## Hf2IrPd (#63), (001) facet, t_film = 8.6 Å
DFT (r2SCAN) results
work function: 4.14 eV

## Ir2SiZr, (001) slab, roughly 10 angstroms thick, using the ordered phase's crystallographic axes
DFT (LDA) results
work function: 4.83 eV